Task: estimate the HSE06 result for a palladium dopant on a calcium site (PdCa) in cubic calcium fluoride (remark: this charge state isn't settled).
Answer: nearest-neighbour Pd–Ca distance, charge state -4 2.79 Å and Pd dopant offset from the lattice site at q = -4 1.23 Å